DFT results

TlDySe2 (space group R-3m) by PBEsol, with HSE06's band energies → electron mobility along the c axis 22 cm2/V·s